Simulation summary

Mn2WCrO8 [Amm2] (periodic 1/1 multilayer) was studied in PBEsol+U, where its maximum local spin moment equals 4.521 μB.
Within AM05, AgTi [Pmma] (remark: doubtful: the result may owe much to the strain of another method's geometry) is found to have a maximum local spin moment of 0.660 μB.
Within GGA-PBEsol, TbCsS2 [R-3m] is found to have a maximum local spin moment of 5.772 μB.
PbFCl-type NdSF was studied in r²SCAN, where its maximum local spin moment equals 2.711 μB.
LiEuTeH [P4/nmm] was studied in HSE, where its maximum local spin moment equals 6.707 μB.
Gd2RbKSe2S2 [Pm] (periodic 2/2 multilayer) was studied in r²SCAN, where its maximum local spin moment equals 6.770 μB.
Within mBEEF, MnS2 [P-3m1] is found to have a maximum local spin moment of 3.185 μB. When MnS2 (pyrite, Pa-3) is measured, the ordered moment is 5 μB (for Mn).
Within HISS, an atomically thin sheet of CrSCl (bilayer, 180° twist, Cl on top of Cl) is found to have a maximum local spin moment of 3.024 μB.
Heusler FeCo2Ge [Fm-3m] was studied in r²SCAN, where its maximum local spin moment equals 3.143 μB, its Poisson's ratio (Voigt–Reuss–Hill average) equals 0.291, its polycrystalline longitudinal sound velocity equals 6.277 km/s, its S-wave velocity of the polycrystalline material equals 3.407 km/s and its elastic Debye temperature θD equals 500.1 K.
An atomically thin sheet of FeCl2 (bilayer, 180° twist, Cl on top of Cl) was studied in HSEsol (remark: doubtful: the run may have ended in a false, metastable or unconverged electronic or spin state), where its maximum local spin moment equals 3.658 μB.
AgFeCl3I [P1] was studied in LDA+U, where its maximum local spin moment equals 3.942 μB.
Within GGA-PBEsol, AgCuCe2O2S2 [P-4m2] (periodic 1/1 multilayer) is found to have a maximum local spin moment of 0.856 μB.
AmLaI6 [P-6] (periodic 1/1 multilayer) was studied in HISS, where its maximum local spin moment equals 5.965 μB.
Within GGA-PBEsol, CdMnSe2 [P-3m1] (periodic 1/1 multilayer) is found to have a maximum local spin moment of 4.231 μB.
MnCaO2 [P4/mmm] (periodic 1/1 multilayer) was studied in HSE (remark: not the ground state), where its maximum local spin moment equals 4.593 μB.
ZnMnSr2O2Se2 [P3m1] was studied in rSCAN, where its maximum local spin moment equals 4.265 μB.